## ReB2(11−20)/Ru(0001) interface
r2SCAN+rVV10 results
work of separation: 5.51 J/m²
work of adhesion (at most twice the metal's surface energy): 5.51 J/m²
contact angle: 46 degrees
spacing: 1.82 Å